* Co₂RhSc₃ (No. 139), pressure: 3 GPa: PBEsol mean atomic volume 14.8 Å³ per atom